Formula, Symmetry, Theory, Mean electron effective mass [m_e], measured
K3Lu(BO3)2, Pnnm, r2SCAN, 0.56, -
delafossite KCeS2, -, r2SCAN+rVV10, 2.90, -
Na2Cr2SiS6, C2/m, r2SCAN, 2.10, -
Na2CeMgTe4, P2/m, r2SCAN+rVV10, 46.00, -
half-Heusler VRuSb, F-43m, r2SCAN, 0.59, -
AgZr(BO3)2, C2/c, r2SCAN, 6.10, -
Ba4Sn3O10, I4/mmm, r2SCAN, 0.36, -
Tl(NH3)2F, C2/c, r2SCAN+rVV10, 0.93, -
KCuMgSe2, P2/c, r2SCAN+rVV10, 0.55, -
Pb2CdO2Br2, C2/m, r2SCAN+rVV10, 0.46, -
Li2ZnRhF8, Cmmm, r2SCAN, 34.00, -
ordered Sb2Se1.5S1.5, P21/m, r2SCAN+rVV10, 0.45, -
β-magnesium sulfate, -, r2SCAN, 0.52, -
SrAl2P2, P63/mmc, r2SCAN, 0.38, -
tetradymite-type Bi2Te2Se, -, r2SCAN+rVV10, 0.13, -
Li4Lu2O5, Cmmm, r2SCAN, 0.70, -
NpZr3N6, R-3, r2SCAN, 0.97, -
RbNaFe2I8, P-3, r2SCAN+U+rVV10, 13.00, -
RbNdSi(CN2)4, I-4, r2SCAN, 1.70, -
Li2Sc2NpS6, C2/m, r2SCAN, 3.60, -
K2CaSi4O10, P-1, r2SCAN, 0.53, -
C14H18Cl4MoN2, C2/m, r2SCAN+rVV10, 5.70, -
CuPt-ordered In0.5Ga0.5P, R3m, r2SCAN, 0.12, "In0.5Ga0.5P (partially ordered, R3m): electron mass 0.08 m_e (film, from linear shift of interface free-electron to acceptor line in GaAs/In0.5Ga0.5P heterostructure, magneto-photoluminescence)"
MgAs2S4, C2/m, r2SCAN+rVV10, 0.38, -
Tl2UCl6, C2/m, r2SCAN+U, 29.00, -
C2H6OS, P21/c, r2SCAN+rVV10, 0.95, -
Cm2O2Se, P-3m1, r2SCAN, 0.75, -
Cd(BF4)F, C2/c, r2SCAN, 0.68, -
Li4MnSiO6, C2, r2SCAN+U, 16.00, -
K2NiF4-type dicalcium silicate, -, r2SCAN, 0.64, -
ordered In1.5Al0.5F3, Fm-3m, r2SCAN, 0.53, -
RbLuF4, Cmcm, r2SCAN, 0.57, -